Crystal	Case	Functional	Remark	[E(P↑) − E(P↓)]/A [J/m²]
short-circuited Pt(111)/Hf₀.₅Zr₀.₅O₂(111)/Pt(111) capacitor with the film in the ferroelectric Pca2_1 phase	6 cation planes thick, ordered alloy, fcc Pt strained to fit the film, abrupt single-domain model, polarization counted from cubic fluorite, with Nb in place of all the outermost cations and 1/2 O added for each outermost cation at its top interface	PBEsol with a finer k-mesh on r2SCAN+rVV10 geometries	not checked against measurements; an electrode reconstructed	0.08